Calculated properties

crystal; space group; system; experimental value; method; remark; result
zinc-blende BeSe; F-43m; -; band gap = 4.0 eV; hybrid DFT (HSE06); -; calculated band gap 3.5 eV
NaCu₇Ga₈O₁₆ (130); C2/m; -; -; DFT (r2SCAN); -; surface energy 0.9 J/m²
PbSnTe₂; R3̄m; -; -; a search for surface states (r²SCAN+rVV10); may differ on a face or cut of like energy; "calculated reach of empty surface states into the gap 0.00 eV; calculated reach of filled surface states into the gap 0.00 eV; calculated part of the gap that surface states fill 0.00 eV"
Ge₂S; Cmcm; -; -; r²SCAN+D4; -; "density 4.24 g/cm³; energy above competing phases 76 meV/atom; states at Fermi level 0.00 per eV per atom"
Sc2InC; P63/mmc; -; -; DFT-PBEsol; -; "shear modulus 57 GPa; Young's modulus 141 GPa"
NaCaLuF6; P3; -; -; DFT (r2SCAN); -; volume 12 Å³ per atom
cesium stannate (Cs₂SnO₃); Cmcm; -; -; hybrid DFT (HSE06); -; "calculated least direct gap 4.22 eV; calculated band gap with spin-orbit coupling 4.21 eV; density 5.57 g/cm³; energy above competing phases -36 meV/atom"
SmTaO4; C2/c; -; -; hybrid DFT (HSE06); -; formation energy -3.4 eV per atom
LiHf2N3; Cmcm; -; -; r²SCANh; -; formation energy -1.7 eV per atom
AlTa₁₁N₁₂ (213̄1); R32; -; -; DFT (r2SCAN); -; surface energy 2.7 J/m²
Heusler LiPd₂Ge (110); -; -; -; DFT (r2SCAN); -; surface energy 0.9 J/m²
Cu₈Mg₄Ge₄AsTe₁₅ (301̄); Cm; -; -; DFT (r2SCAN); -; surface energy 0.4 J/m²
HfVO₄; P2/c; -; -; hybrid DFT (HSE06); -; calculated band gap 2.8 eV
Ti2Si2O7; C2/m; -; -; TASK; -; calculated excess of the least direct gap over the band gap in TASK 0.00 eV
La3NiPt; P21/m; -; -; DFT (r2SCAN); -; "density 8.22 g/cm³; energy above competing phases 35 meV/atom; cohesive energy 5.05 eV/atom; states at Fermi level 0.76 per eV per atom"
PtICl; P1̄; -; -; r²SCAN+rVV10; -; "shear modulus 5 GPa; Young's modulus 14 GPa"
Ba₅In₂I₂; Cmce; -; -; r²SCAN+rVV10; -; net magnetic moment 0.0 μB per atom
ZrTaSi; Pnma; -; -; DFT (r2SCAN); -; calculated band gap 0.0 eV
ZrSnSe₄; P3̄m1; -; -; r²SCAN+rVV10; -; net magnetic moment 0.0 μB per atom
Sr₃GaO; Pm3̄m; -; -; DFT (r2SCAN); -; "shear modulus 30 GPa; Young's modulus 73 GPa"
Y₃O; R3̄c; -; -; DFT (r2SCAN); -; bulk modulus 71 GPa
SnGe4Te4Se; R3m; Sb on Se's site; -; a hydrogen-like model (on r²SCAN's band mass); a hydrogen-like estimate; "defect's acceptor level, above the valence-band top 0.00 eV; defect's deepest level, from the nearer band edge 0.00 eV"
chalcopyrite MgGeSb₂; -; -; -; r²SCAN+rVV10; -; "density 4.55 g/cm³; energy above competing phases 94 meV/atom; cohesive energy 2.98 eV/atom"
Mg2CdZnS4; I-42m; -; -; r²SCAN+rVV10; -; surface energy of the lowest termination of (001) 0.892 J/m²